Computed values

scalar-relativistic r2SCAN predicts that an isolated pair of neutral Sn and Tl atoms (lowest electronic state found, positive if the Tl end is positive) has a dipole moment with the atoms 0.9 Å apart of -1.58 D, a dipole moment with the atoms 1 Å apart of -1.76 D, a dipole moment with the atoms 1.1 Å apart of -0.45 D, a dipole moment with the atoms 1.2 Å apart of -0.20 D, a dipole moment with the atoms 1.3 Å apart of -0.01 D and a dipole moment with the atoms 1.4 Å apart of 0.26 D.
scalar-relativistic r2SCAN predicts that the isolated neutral O–Hf diatomic system (lowest state found, positive when the dipole vector (− to +) points toward Hf) has a dipole moment with the atoms 0.5 Å apart of -0.52 D, a dipole moment with the atoms 0.6 Å apart of 0.22 D, a dipole moment with the atoms 0.7 Å apart of 0.56 D, a dipole moment with the atoms 0.8 Å apart of 0.66 D, a dipole moment with the atoms 0.9 Å apart of -3.69 D and a dipole moment with the atoms 1 Å apart of -2.87 D.
rev-vdW-DF2 predicts that gaseous Mo2F8O2, the dimer of MoOF4 (from the crystal with space group P21/c, 8 formula units per primitive cell) has a molecular dipole moment of 0.00 D and a minimum harmonic wave number of 67 cm⁻¹.
PBE0-D3(BJ) predicts that gaseous [La(NCO)3]2 has a μ of 0.01 D, an energy of the highest occupied molecular orbital of -8.47 eV, a calculated HOMO-LUMO energy gap of 6.51 eV, a zero-point correction of 206.5 kJ/mol, a molar entropy under standard conditions of pressure, 298 K of 689 J/(mol K) and an ω of the strongest IR band (harmonic) of 2302 cm⁻¹.
ωB97M-V without VV10//ωB97X-D3(BJ) predicts that gaseous IrCl3Br (name: bromotrichloroiridium) (remark: a ground state's spin is unsure) has a molecular dipole moment of 0.56 D.
ωB97M-V without VV10//ωB97X-D3(BJ) gives gaseous Ti(NMe2)(OH)2 (name: (dimethylamido)dihydroxotitanium) a molecular dipole moment of 0.89 D.
PBE0-D3(BJ) predicts that gaseous Al(Me-amd)(CH3)2 (Me-amd: N,N'-dimethylacetamidinate) has a permanent dipole moment of 3.95 D, a HOMO level of -6.21 eV, a calculated HOMO–LUMO energy gap of 5.80 eV, a vibrational zero-point energy of 532.5 kJ/mol and a molar entropy in the standard state at 298 K of 486 J/(mol K).
scalar-relativistic r2SCAN predicts that the isolated neutral Be–Ar diatomic system (lowest state found, positive when the dipole vector (− to +) points toward Ar) has a dipole moment with the atoms 0.07 Å apart of 2.16 D, a dipole moment with the atoms 0.1 Å apart of 2.63 D, a dipole moment with the atoms 0.125 Å apart of 2.57 D, a dipole moment with the atoms 0.15 Å apart of 2.54 D, a dipole moment with the atoms 0.2 Å apart of 2.49 D and a dipole moment with the atoms 0.25 Å apart of 2.35 D.
PBE0-D3(BJ) gives gaseous Ta(NMe2)2 a μ of 0.96 D, an energy of the highest occupied molecular orbital of -4.19 eV, a calculated HOMO-LUMO energy gap of 3.09 eV, a zero-point correction of 426.9 kJ/mol, a molar entropy under standard conditions of pressure, 298 K of 428 J/(mol K) and an ω of the strongest IR band (harmonic) of 2993 cm⁻¹.
PBE0-D3(BJ) gives gaseous Al(dmap)3 (dmap: 1-dimethylamino-2-propoxo) a μ of 0.71 D, an energy of the highest occupied molecular orbital of -6.14 eV, a calculated HOMO-LUMO energy gap of 5.93 eV, a zero-point correction of 1368.1 kJ/mol, a molar entropy under standard conditions of pressure, 298 K of 716 J/(mol K) and an ω of the strongest IR band (harmonic) of 3018 cm⁻¹.
ωB97M-V without VV10//ωB97X-D3(BJ) gives gaseous Ru(CO)(N2) (name: carbonyl(dinitrogen)ruthenium) a molecular dipole moment of 2.36 D.
ωB97X-D3(BJ) gives gaseous W(OSiH2OSiH2OSiH2Cl)Cl4 a molecular dipole moment of 4.12 D.
ωB97M-V without VV10//ωB97X-D3(BJ) predicts that gaseous NiOF (name: fluorooxonickel) has a molecular dipole moment of 0.77 D.
rev-vdW-DF2 predicts that gaseous C9H27Ge3P (SMILES [CH3][Ge]([CH3])([CH3])[P]([Ge]([CH3])([CH3])[CH3])[Ge]([CH3])([CH3])[CH3]) (from the crystal with space group P21/c, 4 formula units per primitive cell, hypothetical packing copied from the Si analogue) has a molecular dipole moment of 1.19 D, an average length of the Ge–P bonds of 2.337 angstrom and an average length of the Ge–C bonds of 1.971 angstrom.
scalar-relativistic r2SCAN gives the isolated neutral Rh–Hg diatomic system (lowest state found, positive when the dipole vector (− to +) points toward Hg) a dipole moment with the atoms 0.4 Å apart of 0.46 D, a dipole moment with the atoms 0.45 Å apart of -2.15 D, a dipole moment with the atoms 0.5 Å apart of -5.31 D, a dipole moment with the atoms 0.6 Å apart of -1.62 D, a dipole moment with the atoms 0.7 Å apart of -1.47 D and a dipole moment with the atoms 0.8 Å apart of -1.18 D.
scalar-relativistic r2SCAN predicts that the isolated neutral P–Te diatomic system (lowest state found, positive when the dipole vector (− to +) points toward Te) has a dipole moment with the atoms 1.2 Å apart of 1.14 D, a dipole moment with the atoms 1.3 Å apart of 0.96 D, a dipole moment with the atoms 1.4 Å apart of 0.91 D, a dipole moment with the atoms 1.5 Å apart of 0.95 D, a dipole moment with the atoms 1.6 Å apart of 1.00 D and a dipole moment with the atoms 1.8 Å apart of 1.02 D.
ωB97M-V without VV10//ωB97X-D3(BJ) gives gaseous Mo(PMe3)2 (name: bis(trimethylphosphine)molybdenum) a molecular dipole moment of 0.01 D.
rev-vdW-DF2 predicts that gaseous Mg(C7H17N)(C5H5)2 (C7H17N has SMILES CC(C)C(N)C(C)C) (from the crystal with space group C2/c, 4 formula units per primitive cell) has a molecular dipole moment of 5.02 D, an average length of the Mg–C bonds of 2.449 angstrom and an average length of the Mg–N bonds of 2.127 angstrom.
scalar-relativistic r2SCAN predicts that the isolated neutral Cr–Sn diatomic system (lowest state found, positive when the dipole vector (− to +) points toward Sn) has a dipole moment with the atoms 0.7 Å apart of -2.27 D, a dipole moment with the atoms 0.8 Å apart of -2.43 D, a dipole moment with the atoms 0.9 Å apart of -3.20 D, a dipole moment with the atoms 1 Å apart of -4.45 D, a dipole moment with the atoms 1.1 Å apart of -4.26 D and a dipole moment with the atoms 1.2 Å apart of -1.91 D.
ωB97X-D3(BJ) predicts that gaseous Ta((CH3)3CNH)F4 has a molecular dipole moment of 3.71 D.
scalar-relativistic r2SCAN gives the isolated neutral Ge–Lu diatomic system (lowest state found, positive when the dipole vector (− to +) points toward Lu) a dipole moment with the atoms 0.8 Å apart of 5.12 D, a dipole moment with the atoms 0.9 Å apart of 5.04 D, a dipole moment with the atoms 1 Å apart of 5.11 D, a dipole moment with the atoms 1.1 Å apart of 2.12 D, a dipole moment with the atoms 1.2 Å apart of 2.25 D and a dipole moment with the atoms 1.3 Å apart of 2.28 D.
scalar-relativistic r2SCAN gives the isolated neutral As–W diatomic system (lowest state found, positive when the dipole vector (− to +) points toward W) a dipole moment with the atoms 1.4 Å apart of -0.55 D, a dipole moment with the atoms 1.5 Å apart of 0.82 D, a dipole moment with the atoms 1.6 Å apart of 1.55 D, a dipole moment with the atoms 1.8 Å apart of 2.51 D, a dipole moment with the atoms 2 Å apart of 3.10 D and a dipole moment with the atoms 2.2 Å apart of 3.42 D.
PBE0-D3(BJ) predicts that gaseous Pt(C5Me5)2 has a μ of 0.01 D, an energy of the highest occupied molecular orbital of -4.51 eV, a calculated HOMO-LUMO energy gap of 3.63 eV, a zero-point correction of 1162.8 kJ/mol, a molar entropy under standard conditions of pressure, 298 K of 708 J/(mol K) and an ω of the strongest IR band (harmonic) of 3027 cm⁻¹.
ωB97M-V without VV10//ωB97X-D3(BJ) gives gaseous IrF2Cl (name: chlorodifluoroiridium) a molecular dipole moment of 1.44 D.